Simulation summary

When a (11-20) slab of intermetallic CoNi3Cu2 in P3m1, No. 156 (4.9 Å thick film) is calculated with HISS, the DOS near EF (about ±0.2 eV) is 0.237 states/eV per atom, the spin polarization near EF is 28.24 % and the maximum local spin moment is 2.374 μB.
When a (10-10) slab of intermetallic Pt2Ag in P-3m1, No. 164 (11.9 Å thick film) is calculated with HISS, the DOS near EF (about ±0.2 eV) is 0.532 states/eV per atom.
We ran r2SCAN on a (010) slab of Sc3AsTe in P21/m, No. 11 (3.9 Å thick film) and found that its DOS near EF (about ±0.2 eV) is 0.975 states/eV per atom.
When intermetallic TiNi2CuAl2 in Amm2, No. 38 is calculated with LDA, the DOS near EF (about ±0.2 eV) is 0.713 states/eV per atom.
When a (001) slab of ordered Si0.5Sn0.5 in I213, No. 199 (H-terminated 10.7 Å slab) is calculated with PBEsol, the DOS near EF (about ±0.2 eV) is 0.181 states/eV per atom and the surface energy γ relative to the bulk crystal and gas-phase H2 is 0.193 J m-2.
We ran PBEsol on RhPtNiAl3 in P4mm and found that its DOS near EF (about ±0.2 eV) is 0.369 states/eV per atom.
We ran optB88-vdW on a (100) slab of strontium palladium germanide (SrPd2Ge2) in I4/mmm, No. 139 (6.6 Å thick film) and found that its DOS near EF (about ±0.2 eV) is 0.538 states/eV per atom.
When intermetallic V3Mn in Fm-3m, No. 225 is calculated with BLYP, the DOS near EF (about ±0.2 eV) is 0.999 states/eV per atom and the ⟨vF⟩ is 4.267 10⁵ m/s.
We ran r2SCAN-L on intermetallic PdAu2 in R-3m, No. 166 and found that its DOS near EF (about ±0.2 eV) is 0.425 states/eV per atom.
When a (100) slab of Ir2LaB2C in I4/mmm, No. 139 (5.8 Å thick film) is calculated with rev-vdW-DF2, the DOS near EF (about ±0.2 eV) is 0.416 states/eV per atom.
We ran r2SCAN+SOC on a (110) slab of rhodium zinc silicide (Rh5Zn4Si) in P4/mmm, No. 123 (6.2 Å thick film) and found that its DOS near EF (about ±0.2 eV) is 0.698 states/eV per atom.
We ran HSE06 on a (001) slab of titanium copper antimonide (TiCuSb) in I4/mmm, No. 139 (13.4 Å thick film) and found that its DOS near EF (about ±0.2 eV) is 0.504 states/eV per atom.